Calculated properties

Compound & Space group & System & Functional & Remark & Result \\
\hline
amorphous In-Ga-Zn oxide (In:Ga:Zn = 1:3:6) & - & Zn atom (bonded to 4 O; 3.16 Å from the defect) at an O vacancy with one H 2.5 Å away (charge -1; as H on metal; the missing O was bonded to 1 Ga and 2 Zn; the metals nearest to the vacant site are Zn at 1.3 Å, Ga at 1.7 Å, Ga at 2.8 Å, Zn at 2.9 Å and Zn at 3.4 Å) & HSE06 on r²SCAN geometries & such values missed their lab check; a learned potential made the glass; metals trap two of the electrons, and in HSE06 such forms are almost never as stable as charge +1 & zinc-67 quadrupolar coupling C_Q -20.4 MHz \\
Ti_Mo+V_Te defect complex in free-standing 2H-MoTe$_2$ single layer & - & - & hybrid DFT (HSE06) & such values missed their lab check & acceptor ionization energy (−1/0) 0.79 eV; (−1/0) defect level below the bottom of the conduction band 0.78 eV; (−2/−1) defect level below the bottom of the conduction band 0.18 eV \\
amorphous In-Ga-Zn oxide (In:Ga:Zn = 2:3:1) & - & Ga atom (neighbours O at 1.81, 1.84, 1.84 and 1.94 Å; nearest metal Ga at 2.71 Å; 2.72 Å from the defect) at an O vacancy (charge +2; the missing O was bonded to 2 Ga and 1 Zn; nearest metals Zn at 2.2 Å, In at 2.5 Å, Ga at 2.7 Å, Ga at 3.0 Å and Zn at 3.2 Å) & LAK ΔSCF on r²SCAN geometries & not checked against measurements; a learned potential made the glass; without the cell's charged background, about 0.2 eV higher per unit of positive charge & core-electron binding energy shift ΔCEBE of Ga 2p from the Ga mean in the defect-free film 0.45 eV \\
α-cristobalite SiO$_2$(101) slab with 4.9 single Si–OH groups per square nanometer of surface & - & reaction Mg-O-H* + Zr(NMe2)4 → Mg-O-Zr(NMe2)3* + HNMe2 (next cycle's ligand exchange; following O-H* + MgCp2 → O-Mg(C5H5)* + CpH and then O-Mg(C5H5)* + H2O → O-Mg(OH)* + CpH; the grafted Mg is bonded to two O and one OH of the surface), 1.63 nm² cell & r²SCAN+rVV10 & the starting surface has a lower form & Hirshfeld partial charge of the reacting H at the TS 0.07 e; Hirshfeld partial charge of the reacting Zr at the TS 0.96 e; Hirshfeld partial charge of the reacting N at the TS -0.23 e; post-reaction HOMO level of the slab relative to E$_{vac}$ (any gaseous by-product removed) -5.07 eV; vacuum-referenced LUMO level of the slab after the step and desorption of any gaseous product -0.97 eV \\
single hydrogen atom in place of Co in the top plane of the ferromagnetic Co (0001) surface & - & H sits at the side of the vacancy, whose formation is included & r²SCAN+rVV10 on rescaled rev-vdW-DF2 geometries & the same calculation in rev-vdW-DF2 missed its lab check on pure metals; metastable, as the impurity lies lower away from the site & substitution energy of H for Co, H from gaseous ½ H$_2$, Co returned to ferromagnetic solid Co 0.93 eV; segregation energy E$_{seg}$ with respect to the same type of site at a depth of 4.0 Å (negative if this site is favoured) -1.03 eV \\
first transition state for breaking the Ti-N bond of the cluster Ti(OH)$_3$-NH$_2$ (modelling the oxidised surface of titanium nitride) with HCl in water & - & 3 further explicit waters, etchant at 1 mol/L, its parts already together, a path on which the metal first binds the new group; at this point: Ti-Cl forms & ωB97M-V/SMD//B3LYP-D4 & - & WBI(Ti–N_leaving) 0.41; WBI of the forming Ti–Cl bond 0.24 \\
cubic zinc-blende GaN with 16.7% of the cations substituted by Be and 16.7% by Ge & - & stress-free, one quasi-random Ga32Be8Ge8N48 cell & DFT-LDA & not checked against measurements & a-axis lattice parameter 4.365 Å \\
non-crystalline In–Ga–Zn oxide with [In]:[Ga]:[Zn] = 1:1:4 & - & 13 non-hydroxyl O atoms (those within 4 Å of the defect) at interstitial H (charge -1; as a hydroxyl; nearest metals Zn at 2.5 Å, Zn at 2.5 Å, Zn at 2.5 Å, Zn at 2.8 Å and Ga at 3.2 Å) & DFT (r2SCAN) & not checked against measurements; a learned potential made the glass; it may ionize in a larger cell; metals trap two of the electrons, and in HSE06 such forms are almost never as stable as charge +1; without the cell's charged background, about 0.2 eV higher per unit of positive charge & average initial-state O 1s core-level binding energy shift relative to the same atoms in the defect-free structure 0.02 eV \\
monoclinic ZrO$_2$ & P2$_1$/c & Hf incorporated on the Zr sublattice adjacent to an O interstitial (Hf$_{\mathrm{Zr}}$–O$_{\mathrm{i}}$), charge -2, atom: Zr with 8 O at 2.07 to 2.40 Å, 2.1 Å from the defect & PBEsol ΔSCF on r²SCAN geometries & such values missed their lab check, which had only other elements & ΔE$_B$(Zr 3d) relative to the perfect crystal -0.57 eV \\
h-BN & P63/mmc & Mg on B's site next to N on B's site, at the measured lattice, charge 0, spin 1/2, about C1 symmetry, nucleus: N with 1 N at 1.31 Å, 1 B at 1.44 Å and 1 Mg at 1.94 Å, 1.31 Å from the atom with the most spin & r²SCAN on HSE06 geometries & the sign means little, as η is near 1 & quadrupolar coupling constant C$_Q$ for nitrogen-14 5.22 MHz \\
ZrBaO$_3$ & Pm-3m & cubic perovskite structure, in tension along [100], other stresses relaxed & DFT (PBEsol) & the same calculation in r2SCAN missed its lab check; in r2SCAN an instability sets in before the peak & ideal tensile strength σ$_{ideal}$ at the first Cauchy stress maximum 21.9 GPa \\
tetragonal TiSrO$_3$ & - & Mo incorporated on the Ti sublattice (MoTi), charge 0, spin 1, about C4h symmetry, nucleus: Ti with 6 O at 1.93 to 2.00 Å, 3.93 Å from the atom with the most spin, mean of 4 alike & PBEsol on HSE06 geometries & some of the distortion may be the host's own & ∫(ρ↑ − ρ↓) dV over the atom's Voronoi cell 0.056 electrons \\
WC & P-6m2 & Re diffusion via vacancies, on W's site, paired with a vacancy of W, rich limits set by the pure elements or spontaneous vacancies, ignoring other compounds & optB86b-vdW on r²SCAN geometries & the same calculation in r2SCAN missed its lab check; diffusion in real samples may be far faster & activation energy of diffusion with equilibrium vacancies, W-rich 10.52 eV; activation energy of diffusion with equilibrium vacancies, C-rich 10.03 eV \\
shorted parallel-plate capacitor made of (0001)-oriented WZ Ga$_{0.67}$Sc$_{0.33}$N and (001)-oriented, iridium-terminated IrAl electrodes & - & 8 cation planes thick, ordered alloy with zigzag chains of the rarer cation, CsCl-type IrAl strained to fit the film, abrupt single-domain model & r²SCAN+rVV10 & not checked against measurements & second in-plane principal strain ε$_2$ of the electrode lattice-matched to the film (tension positive) -4.3 %; first principal strain ε$_1$ of the electrode lattice-matched to the film (tension positive) -0.5 % \\
O on N's site with added H near the interface of Al2O3 on GaN(0001) & - & 4.1 Å into the GaN from interface 1, the Ga face, (0001), of GaN against Al2O3 & hybrid DFT (HSE06) & one site in one model; the passivant doesn't stay bonded at the defect; its depth differs with its charge; not checked against measurements & passivation reaction energy E$_r$ (products minus reactants) using H$_2$ molecules as the reference, with the Fermi level halfway between the GaN band edges 0.40 eV \\
ScF$_3$(100) slab at its fivefold-coordinated site & - & reaction Sc(C2H5)3* → Sc vacancy + Sc(C2H5)3(g) at a top Sc atom (originally bonded to 5 F), 1.62 nm² cell & rev-vdW-DF2//r²SCAN+rVV10 & not checked against measurements; includes a rearrangement of the surface; the vacancy's form may be peculiar to r2SCAN+rVV10 & energy required for desorption of the etch product 4.29 eV \\
silicon-doped AlAs (F-43m) with a dopant concentration of 6.8×10²⁰ atoms/cm³ (3.12% of the arsenic replaced) & - & periodic array of neutral dopants, at the undoped r2SCAN lattice, no spin-orbit coupling & DFT (r2SCAN) & not checked against measurements & rigid-band E$_V$ − E$_F$ of the undoped host at the same hole density 0.144 eV; density of states at the Fermi energy for a rigid-band model of the pristine host with equal hole density 7e+21 per eV per cm³ \\
Ge(100)-(2×1) slab with one OH at the same end of every dimer in a row and one H at the opposite end & - & F atom (bonded to Ge of the surface; accepting an H bond from O) of reacted XeF2 (split into Xe (with no bond to the surface) and 2 × F (on Ge)), coverage 0.78 per nm² & r²SCAN+rVV10 & other products may be lower & F–Ge bond length to the surface 1.82 Å; d(H···A) of the H-bond accepted from O 2.06 Å; vertical position with respect to the top non-H surface atom prior to adsorption -1.4 Å \\
V_O + H near the interface of a-HfO$_2$ on a-SiO$_2$ (model 2) & - & 0.3 Å into the amorphous HfO2 from interface 1 & DFT (r2SCAN) & one site in one model; the passivant doesn't stay bonded at the defect; an unsure charge correction; the same calculation in HSE06 missed its lab check & +3/+1 CTL referenced to the VBM of amorphous HfO$_2$ 1.80 eV \\
a-In-Zn-O (cation ratio In:Zn = 1:5) & - & O atom (bonded to 1 In and 3 Zn; 2.87 Å from the defect) at an O vacancy holding one H (charge +1; as H on metal; the missing O was bonded to 2 In and 1 Zn; nearest metals Zn at 2.0 Å, In at 2.1 Å, In at 2.5 Å, Zn at 2.8 Å and Zn at 3.2 Å) & DFT (r2SCAN) & not checked against measurements; a learned potential made the glass; without the cell's charged background, about 0.2 eV higher per unit of positive charge; with the core hole its sign may differ & O 1s XPS binding energy shift (initial-state approximation) referenced to the mean of all O sites in the defect-free film 0.30 eV; defect-induced initial-state shift in the O 1s binding energy of the same atom 0.07 eV \\
O_i point defect near the interface of a-HfO$_2$ on a-InGaZn$_4$O$_7$ & - & 0.5 Å into the amorphous InGaZn4O7 from interface 1, bonded to 1 Ga + 1 In + 2 Zn at charge 0, bonded to 1 Ga + 1 In + 2 Zn at charge -2 & DFT (r2SCAN) & one site in one model; the glass itself may hold the carrier; includes a wider rearrangement of the stack; the defect moves or rebonds away from this site; the same calculation in HSE06 missed its lab check & 0/-2 CTL referenced to the VBM of amorphous InGaZn$_4$O$_7$ 0.94 eV \\
thermal ALD of MoSi2 on Mo/Si-terminated tetragonal MoSi2(110) from MoH2Cp2, then SiH4 & - & doses: 10 Pa for 2 s then 100 Pa for 10 s, with 5 s purges & a mean-field microkinetic model on optB88-vdW//rev-vdW-DF2 (worse than guessing on published processes) & this model missed its lab check; the precursor already loosens a ligand as it lands; the model has no sink for the precursor's carbon, so any that stays limits growth; no growth of MoSi2, with solid C favoured; that may be false, as this functional puts deposition too far uphill & net growth per cycle (GPC) of Mo at 200 °C 0.00 atoms/nm²; net growth per cycle (GPC) of Si at 200 °C 0.00 atoms/nm²; net growth per cycle (GPC) of Mo at 300 °C 0.00 atoms/nm²; net growth per cycle (GPC) of Si at 300 °C 0.00 atoms/nm²; net growth per cycle (GPC) of Mo at 400 °C 0.00 atoms/nm²; net growth per cycle (GPC) of Si at 400 °C 0.00 atoms/nm² \\
C_O+F near the a-SiO$_2$/a-InGaZnO$_4$ interface (model 2) & - & 6.6 Å into the amorphous InGaZnO4 from interface 1 & hybrid DFT (HSE06) & one site in one model; the glass itself may hold the carrier; includes a wider rearrangement of the stack; an unsure charge correction; this method missed its lab check & +5/+3 CTL referenced to the VBM of amorphous InGaZnO$_4$ 2.47 eV \\
loss of one H atom from adsorbed H$_2$O$_2$ to the Rh(111) surface, leaving OOH* and H*, at a PF$_3$ precoverage of 3.0 per nm² & - & 1.01 nm² cell & harmonic transition-state theory on rev-vdW-DF2 & this method missed its lab check on clean surfaces' barriers; any barrier to entering the layer is left out; only an estimate, as no saddle converged; further bonds break past the saddle & log10 of the reactive uptake coefficient at 300 °C, excluding site blocking by the layer -0.5 \\